First-principles data

La2Pb4O7 (space group P-1, No. 2) by DD-r2SCANH with spin-orbit coupling -> excess of the smallest direct bandgap over the fundamental bandgap at the DD-r2SCANH level 0.02 eV